TaNb$_{3}$As$_{4}$Se$_{4}$ (space group C2, #5) by r2SCAN+SOC (remark: doubtful: the cell and its end members may not have kept one structure) => E$_{mix}$ (ref. TaAsSe and NbAsSe, both Immm) -0.977 meV atom⁻¹